[DFT (PBE)] Na2AlCrO4 in Pmc2_1: largest atomic moment = 2.36 μB, magnetisation = 0.00 T, lead of parallel spins over the best other order = -52 meV per magnetic atom